Mg5AgIn4 [P4/mmm], neutral Mg-on-Ag antisite defect (Mg_Ag), 40-atom cell, from the pure elements by r2SCAN -> formation energy 0.64 eV
Cs2GeAs2 [Ibam], neutral Ge-on-As antisite defect (Ge_As), 30-atom cell, from the pure elements by WC (remark: doubtful: it includes the strain energy of another functional's geometry) -> formation energy 1.07 eV
Sr3FeCu2O9 [P-3], neutral Sr vacancy (V_Sr) (site 2 of 2), 45-atom cell, from the pure elements by LDA (remark: doubtful: it includes the strain energy of another functional's geometry) -> formation energy 10.43 eV
BaAu3Si [I4mm], neutral Au vacancy (9-fold site), 25-atom cell, from the pure elements by r2SCAN -> formation energy 0.74 eV
AgCu2Al4 [R-3m], neutral Cu vacancy (V_Cu), 28-atom cell, from the pure elements by vdW-DF-cx (remark: doubtful: it includes the strain energy of another functional's geometry) -> formation energy 0.94 eV
ZrAgCu [P-6m2], neutral Zr-on-Ag antisite defect (Zr_Ag), 36-atom cell, from the pure elements by HSE06 (remark: doubtful: it includes the strain energy of another functional's geometry) -> formation energy 1.38 eV
In5AlAs5Sb [P3m1], neutral In interstitial (In_i), 36-atom cell, from the pure elements by r2SCAN -> formation energy 2.45 eV
HfMoN [P3m1], neutral N vacancy, 27-atom cell, from the pure elements by PET-OMAD-S (machine-learned potential) -> formation energy 2.83 eV
Ti2TaW2N5 [P3m1], neutral W-on-Ti antisite (site 1 of 2), 40-atom cell, from the pure elements by r2SCAN -> formation energy 2.21 eV
MgRh4NiIn2 [P4/mmm], neutral Rh vacancy (V_Rh), 32-atom cell, from the pure elements by r2SCAN -> formation energy 1.10 eV
strontium tellurate [I41/a], neutral Sr vacancy (V_Sr), 24-atom cell, from the pure elements by HSE06 (remark: doubtful: it includes the strain energy of another functional's geometry) -> formation energy 12.35 eV
ZrPdZn11 [P-1], neutral Zn vacancy (V_Zn) (next to 10 Zn), 26-atom cell, from the pure elements by r2SCAN -> formation energy 0.78 eV